Simulation summary

Calculations on Ar in an interstitial position (Ar_i) in orthorhombic hafnium(IV) oxide (HfO2) [Pca21, No. 29] with DD-RSH-CAM (remark: further charges may be stable) yield a (+3/+4) thermodynamic transition level above the valence band edge of 1.17 eV, a (+3/+4) thermodynamic transition level below the conduction band edge of 6.02 eV, a (+2/+3) thermodynamic transition level above the valence band edge of 1.66 eV, a (+2/+3) thermodynamic transition level below the conduction band edge of 5.53 eV, a (0/+2) thermodynamic transition level above the valence band edge of 2.12 eV and a (0/+2) thermodynamic transition level below the conduction band edge of 5.07 eV.
With HSE06, we obtain for Al incorporated on the Mg sublattice (Al_Mg) in monoclinic BiMgVO5 (bismuth magnesium vanadium oxide) [P21/c, No. 14] (remark: further charges may be stable) a (0/+1) thermodynamic transition level above the valence band edge of 3.20 eV and a (0/+1) thermodynamic transition level below the conduction band edge of 1.20 eV.
With DD-RSH-CAM, we obtain for C incorporated on the As sublattice (C_As) in tetragonal SrZnAsF [P4/nmm, No. 129] (remark: further charges may be stable) a (-1/0) thermodynamic transition level above the valence band edge of 0.70 eV and a (-1/0) thermodynamic transition level below the conduction band edge of 1.25 eV.
With HSE06, we obtain for a Pt-on-In antisite (Pt_In) in cubic PtIn6Ge2O9 [Fm-3m, No. 225] a (-3/-2) thermodynamic transition level above the valence band edge of 1.92 eV and a (-3/-2) thermodynamic transition level below the conduction band edge of 0.62 eV.
With HSE06, we obtain for Cd incorporated on the Ag sublattice (Cd_Ag) in triclinic Ag3Cu3P2S8 [P1, No. 1] (1a (0.01, 0.47, 0.74)) a (-1/+1) thermodynamic transition level above the valence band edge of 2.02 eV and a (-1/+1) thermodynamic transition level below the conduction band edge of 0.31 eV.
With HSE06, we obtain for Fe incorporated on the Mg sublattice (Fe_Mg) in orthorhombic Sr2MgBiSb (strontium magnesium bismuth antimonide) [Cmc21, No. 36] a (-1/0) thermodynamic transition level above the valence band edge of 1.09 eV and a (-1/0) thermodynamic transition level below the conduction band edge of 0.09 eV.
Calculations on substitutional In paired with Fe in an interstitial position (In_Si–Fe_i) in c-elemental silicon with r²SCAN yield a (0/+1) thermodynamic transition level above the valence band edge of -0.06 eV.
With HSE06, we obtain for K vacancy in K4B10O15(OH)4 [C2/c] (site 8f at 0.22 0.39 0.35) (remark: further charges may be stable) a (-1/0) thermodynamic transition level above the valence band edge of 1.22 eV and a (-1/0) thermodynamic transition level below the conduction band edge of 5.79 eV.
Calculations on a Ga monovacancy (V_Ga) in trigonal AgGaP2Se6 [P-31c, No. 163] with HSE06 (remark: further charges may be stable) yield a (-2/-1) thermodynamic transition level above the valence band edge of 0.87 eV, a (-2/-1) thermodynamic transition level below the conduction band edge of 0.49 eV, a (-3/-2) thermodynamic transition level above the valence band edge of 1.30 eV and a (-3/-2) thermodynamic transition level below the conduction band edge of 0.06 eV.
With r²SCAN with HSE06 band edges, we obtain for a Te-on-Al antisite (Te_Al) in trigonal ScAlTeO6 [P-31c, No. 163] (remark: further charges may be stable) a (+1/+3) thermodynamic transition level above the valence band edge of 2.78 eV and a (+1/+3) thermodynamic transition level below the conduction band edge of 2.51 eV.
Calculations on Hf on Al's site next to Zr on Al's site in alpha-Al2O3 [R-3c] with PBE0 yield a (+1/+2) thermodynamic transition level above the valence band edge of 5.51 eV, a (0/+1) thermodynamic transition level above the valence band edge of 6.24 eV, a (-1/0) thermodynamic transition level above the valence band edge of 7.16 eV and a (-2/-1) thermodynamic transition level above the valence band edge of 8.18 eV.
With PBE0, we obtain for F incorporated on the O sublattice paired with a Si monovacancy (F_O–V_Si) in quartz (silicon(IV) oxide) [P3221, No. 154] a (0/+1) thermodynamic transition level above the valence band edge of 3.04 eV, a (-1/0) thermodynamic transition level above the valence band edge of 4.04 eV and a (-2/-1) thermodynamic transition level above the valence band edge of 5.11 eV.